Simulation summary

- reaction Ti(N(CH3)2)2Cl2* → Ti(N(CH3)2)Cl2* + N(CH3)2* on Al-terminated Al3Ti(110): rev-vdW-DF2 Ti-N bond length in the transition state (breaking bond) 3.33 Å, magnitude of the imaginary vibrational wavenumber at the saddle point, slab kept rigid 133 cm⁻¹, q_ads(TS), net Bader charge -1.75 e, zero-point vibrational energy correction to the forward reaction barrier -0.05 eV
- decomposition of surface-bound CH3CHCHCH2 to surface-bound CH2CHCHCH2 and hydrogen adatom on Rh(111): harmonic transition-state theory on r2SCAN+rVV10//rev-vdW-DF2 (remark: the same calculation in rev-vdW-DF2 missed its lab check on barriers; the slab's lower magnetic state isn't used) 200 °C forward rate constant, log10(k/s⁻¹) 8.4, 300 °C forward rate constant, log10(k/s⁻¹) 9.1, 400 °C forward rate constant, log10(k/s⁻¹) 9.6, log₁₀(k_−1/s⁻¹), reverse step, per site with θ = 1 for each reacting adsorbate, T = 300 °C 6.1
- contact between the (110) face of body-centered cubic tungsten and the (001) face of CoSi in the B20 structure, bottom-to-top order, 8:3 surface-cell match, maximum strain 1.9%, 10° twist between close-packed rows of successive crystals: RPBE (remark: the same calculation in r2SCAN missed its lab check; an idealized interface) W_adh, CoSi on W 3.42 J m⁻²
- amorphous InGaZnO4 (cooled at 270 K/ps), O atom (bonded to 2 In and 1 Ga; 3.87 Å from the defect) at an O vacancy holding one H (charge -1; as H on metal; the missing O was bonded to 2 In, 1 Ga and 1 Zn; nearest metals In at 1.9 Å, Ga at 1.9 Å, Zn at 2.0 Å, In at 2.7 Å and Ga at 3.6 Å): r2SCAN meta-GGA (remark: such values missed their lab check; a learned potential made the glass; it may ionize in a larger cell; metals trap two of the electrons, and in HSE06 such forms are almost never as stable as charge +1) ¹⁷O C_Q 4.01 MHz, asymmetry parameter of the nuclear quadrupole interaction 0.57
- bare Mo(110) substrate, ordered monolayer of the alkyne C10H18 (R-C≡CH → RCC* + ½ H2, R = octyl), 3.58 molecules/nm², 1 per cell: optB88-vdW on rev-vdW-DF2 geometries (remark: not checked against measurements) average reaction energy per adsorbate (uncoated surface and gas as reference, negative = favourable) -4.15 eV
- (100)-cut slab of B1-GaN (Fm-3m) with 6 cationic layers and vacuum on both sides, bare surfaces: one-shot HSE06 on r2SCAN+rVV10 orbitals and geometries (remark: not checked against measurements) surface energy (mean of both faces) 1.02 J m⁻², ΔE vs. bulk WZ (P63mc) 1161.3 meV per cation, energy of the crystal that it was cut from relative to the bulk wurtzite (P63mc) phase 971.7 meV per cation
- Cu (space group Fm-3m), Ru-N pair (Ru on Cu's site and interstitial N), 108-site supercell, 3.12 Å apart, sharing 3 host neighbours, N beside 6 Cu: r2SCAN meta-GGA (remark: not checked against measurements) E_b (positive if bound) -0.101 eV
- aqueous conversion of [Fe(C5H9NO2)(OH)(H2O)4]²⁺ (octahedral, sextet, ligand bound by 1 carboxyl O, protonated at amine N) to [Fe(C5H9NO2)(OH)(H2O)3]²⁺ (octahedral, sextet, ligand bound by 2 carboxyl O, protonated at amine N), balanced by liquid water; ligand, in any protonation state: L-prolinate: LC-ωPBE-D3(BJ)/SMD//B3LYP-D4 with no outer waters (remark: not checked against measurements) standard Gibbs energy change at 25 °C 10.6 kJ/mol
- TiN(111), with a full layer of NH in the places of the next N, reaction N-TiCl3* + NH3 → N-TiCl2(NH2)* + HCl (co-reactant's ligand exchange; following N-H* + TiCl4 → N-TiCl3* + HCl; the grafted Ti is bonded to one N and two NH of the surface), 0.93 nm² supercell: rev-vdW-DF2//r2SCAN+rVV10 (remark: not checked against measurements) E_ads before reaction (negative = bound) -0.63 eV, overall reaction energy, from separated reactants to separated products 1.05 eV, reaction energy at the most stable site found, from separated reactants to separated products 0.93 eV, reaction energy from separated reactants to adsorbed products, before desorption 0.82 eV, energy required to desorb the gaseous product 0.22 eV
- WSe2 (4 layers, stacking order AbA BcB CaC AcA), stacking notation starts at the bottom, capitals mark anions: HSE06 on r2SCAN+rVV10 geometries (remark: not checked against measurements) layer 1 character of the conduction-band minimum (bottom layer = 1) 22 %, layer 2 character of the conduction-band minimum (bottom layer = 1) 37 %, layer 3 character of the conduction-band minimum (bottom layer = 1) 29 %, layer 4 character of the conduction-band minimum (bottom layer = 1) 12 %
- SiO2(101) (α-cristobalite, 4.9 single silanols/nm²), band of the C-C stretch of CH bonded to two C (mixed with the bend of CH bonded to two C; skeletal bend at Si bonded to C and three O; the 3rd highest in wavenumber of 4 such; one mode per cell) at the reacting site after the step O-H* + SiPh(OMe)3 → O-SiPh(OMe)2* + MeOH, 1.6 nm² surface cell: GGA-PBEsol (remark: the product may have lower forms) average length of the bonds undergoing the stretching vibration 1.403 Å
- wurtzite aluminum nitride (space group P63mc), Cl in an interstitial position (Cl_i): r2SCAN with HSE06 band edges (remark: a lower state may be missing; not converged with the cell's size; the host's gap may be too narrow) (-1/+1) thermodynamic transition level above the valence band edge 3.18 eV, (-1/+1) thermodynamic transition level below the conduction band edge 2.42 eV